zinc-blende GaAs (F-43m), O on As's site, charge +1, atom: As with 4 Ga at 2.39 to 2.48 Å, 4.5 Å from the defect; PBEsol ΔSCF on r2SCAN geometries (remark: such values missed their lab check; one k-point can split like atoms by about 0.3 eV); change in arsenic 3d binding energy from its perfect-crystal value 0.34 eV